Computed values

When tantalum hopping between interstitial positions in tetragonal titanium aluminum nitride TiAlN2 [I4_1/amd] (chemically ordered alloy) is calculated with r2SCAN meta-GGA, the Bader charge of Ta in the lowest-energy configuration is 1.85 e, the μ(Ta) in the lowest-energy state is 0 μ_B, the relaxation volume Ω_rel of the lowest-energy state is 25.2 Å3, the d_min(Ta-N) in the lowest-energy configuration is 2.10 Å and the d_min(Ta-Ti) in the lowest-energy configuration is 2.61 Å.

We ran HSE06 on r2SCAN geometries on an O atom (bonded to 3 In at 2.02 to 2.12 Å) (the higher in coupling of 2 such) in amorphous In2O3 (defect-free, quenched sample 6) (remark: such values missed their lab check; a learned potential made the glass) and found that its ¹⁷O quadrupole coupling constant (C_Q) is 6.40 MHz.

We ran optB88-vdW on rev-vdW-DF2 geometries on an ordered monolayer of the carboxylic acid C5H10O2 (R-COOH → RCOO* + H*, R = butyl, H* on a surface anion) on clean AlN(10-10) surface (4.32 molecules per square nanometre, with 2 in the computational cell) (remark: not checked against measurements) and found that its reaction energy per molecule relative to the uncoated surface and gas-phase molecules (negative = favorable) is -4.48 eV.

We ran HSE06 on r2SCAN geometries on an O atom (bonded to 4 In at 2.13 to 2.27 Å) in a-InZnO (In:Zn = 1:2) (defect-free, melt-quenched sample 3) (remark: such values missed their lab check; a learned potential made the glass) and found that its ¹⁷O quadrupole coupling constant (C_Q) is 1.96 MHz.